[DD-PBE0] H_i in amorphous InGaZnO4 with a low mass density of 5.24 g/cm³ (remark: a learned potential made the glass; the activation energy is too high, to judge by measurements): standard deviation over samples of the long-range migration barrier from the deepest site (charge +1) = 0.18 eV